Calculated properties

HgCd4SeTe4 [Cm, monoclinic] was studied in MACE-MPA-0 (machine-learned potential), where its bulk modulus equals 35 GPa.
Within r²SCAN+SOC, Ge substituting for Si in La4Si2Sb [I-42d] (1 in 8) is found to have a ΔE_sub of -0.48 eV.
Within GGA-PBEsol, CoIrMo2 [P4/mmm, tetragonal] is found to have a ΔHf of -0.13 eV atom⁻¹.
Within HSE, Al2Co3Ti2 [R3m, rhombohedral] is found to have a calculated band-gap energy of 0.00 eV.